Calculated properties

SiC (space group I-4m2), B substituting for C, under +0.5% of biaxial strain in the (001) plane, 6.25% B; DFT (PBE); calculated largest gap near EF 1.055 eV; calculated highest occupied to lowest unoccupied eigenvalue gap 0.000 eV; vs measured: undoped SiC (6H): band gap 3.03 eV (indirect; same value listed for 0 K and room temperature)
HfZrSi2O8 (space group I-4m2); HSE06@PBE; calculated largest gap near EF 6.798 eV; calculated highest occupied to lowest unoccupied eigenvalue gap 6.798 eV
YLuTa2O8 (space group C2); PBE0; calculated largest gap near EF 6.421 eV; calculated highest occupied to lowest unoccupied eigenvalue gap 6.421 eV
Tl3AsSe3 (space group R3m); LAK; calculated largest gap near EF 1.196 eV; calculated highest occupied to lowest unoccupied eigenvalue gap 1.196 eV; vs measured: band gap 1.3 eV
GeSi5N8 (space group Pm), neutral missing Si atom (site 4 of 5), 28-atom supercell; DFT-LDA (remark: doubtful: the moment doesn't fit the electron count, so bands are partly filled on this k-mesh); calculated largest gap near EF 3.114 eV; calculated highest occupied to lowest unoccupied eigenvalue gap 0.000 eV
K3ClI2 (space group C2/m), neutral missing I atom, biaxially strained by +2.4% in the (11-20) plane (ordered-cell indices), supercell of 24 atoms; DFT (PBEsol); calculated largest gap near EF 2.871 eV; calculated highest occupied to lowest unoccupied eigenvalue gap 0.000 eV
MgZnCl4, Cu-on-Zn substitution in a sheet, 25% Cu substitution; AM05; calculated largest gap near EF 3.857 eV; calculated highest occupied to lowest unoccupied eigenvalue gap 0.343 eV
brucite H2MgO2 (space group P-3m1), neutral missing Mg atom, 45-atom supercell; vdW-DF; calculated largest gap near EF 4.735 eV; calculated highest occupied to lowest unoccupied eigenvalue gap 0.000 eV
Cd4Zn2SSe5 (space group P3m1); WC; calculated largest gap near EF 0.700 eV; calculated highest occupied to lowest unoccupied eigenvalue gap 0.700 eV
Mg7SeTe6 (space group R-3m); PBEsol0; calculated largest gap near EF 1.742 eV; calculated highest occupied to lowest unoccupied eigenvalue gap 1.742 eV
Zn6SSe5 (space group P3m1); PBE0@PBE; calculated largest gap near EF 3.221 eV; calculated highest occupied to lowest unoccupied eigenvalue gap 3.221 eV
In2GaAl3N6 (space group Cm), neutral missing Al atom (site 1 of 3), 36-atom supercell; DFT (PBEsol) (remark: doubtful); calculated largest gap near EF 0.993 eV